r2SCAN gives NiCuZn2 (Pmmm, orthorhombic) a D(E) averaged from about 0.4 eV below to about 0.4 eV above EF of 0.359 states/eV per atom.
r2SCAN gives a neutral germanium-site vacancy (next to 2 Ge and 2 Sn) in SnGe3 (P-4m2, tetragonal) (32-atom cell) a D(E) averaged from about 0.4 eV below to about 0.4 eV above EF of 0.221 states/eV per atom.
PBE+D3(BJ) gives NbMoS4 (P-3m1, trigonal) (remark: doubtful) a D(E) averaged from about 0.4 eV below to about 0.4 eV above EF of 0.352 states/eV per atom.
LDA gives In3Sb (Pm-3m, cubic) a D(E) averaged from about 0.4 eV below to about 0.4 eV above EF of 0.480 states/eV per atom.